DFT results

1. AlEt2Cl adsorbed on bare Cu(111), coverage 1.14 per nm², intact: r²SCAN+rVV10 (remark: this method missed its lab check; counts from the monomer, though the vapour can be largely dimers) binding energy to the surface (negative if bound) -1.58 eV
2. SiH$_2$Cl$_2$/freestanding 1L-MoS$_2$ with V_S in the top S plane at a concentration of 1 per 16 sites of that plane, non-dissociative adsorption, θ = 0.72 nm⁻²: HSE06-D3//r²SCAN+rVV10 (remark: not checked against measurements) binding energy to the surface (negative if bound) -0.58 eV
3. adsorption structure of CO$_2$ on bare, non-hydroxylated α-Al$_2$O$_3$(0001), non-dissociative adsorption, θ = 0.73 nm⁻²: ωB97M-V//r²SCAN+rVV10 binding energy to the surface (negative if bound) -1.54 eV
4. Mo(C$_6$H$_6$)$_2$ on low-cristobalite SiO$_2$(101) with OSiMe3 and OH densities of 2.4 and 2.4 per nm², respectively, non-dissociative adsorption, θ = 0.61 nm⁻²: r²SCAN+rVV10 (remark: not checked against measurements; one of several forms of this termination) binding energy to the surface (negative if bound) -0.53 eV
5. CH3CHCH2 adsorbed on Al-terminated θ-CuAl2(001): RPBE//rev-vdW-DF2 (remark: the same calculation in rev-vdW-DF2 missed its lab check) ΔE$_{ads}$ (negative for stable adsorption) -0.45 eV, formation energy w.r.t. CH$_4$(g) + H$_2$(g) 2.59 eV
6. HF adsorption on GaN(0001) with Cl coverage of three quarters relative to the top Ga atoms, non-dissociative adsorption, θ = 0.95 nm⁻²: r²SCAN+rVV10 (remark: not checked against measurements; distant slab atoms move, so it may depend on the cell's size; the slab has an unscreened polarization field) binding energy to the surface (negative if bound) -0.53 eV
7. atomic Zn adsorbate/Ni(111) system: RPBE//rev-vdW-DF2 (remark: the same calculation in rev-vdW-DF2 missed its lab check) ΔE$_{ads}$ (negative for stable adsorption) -1.06 eV, formation energy, Zn(s) reference -0.34 eV
8. MgCp2 adsorbed on bare AlN(10-10), coverage 1.08 per nm², intact: rev-vdW-DF2//r²SCAN+rVV10 (remark: not checked against measurements; partly dissociated, with a bond stretched by over 18%) binding energy to the surface (negative if bound) -3.21 eV